[DFT-r2SCAN] SnSi2Ge3 (Imm2), (010) surface, 12.1 Å film, hydrogen-capped: electron affinity χ = 3.44 eV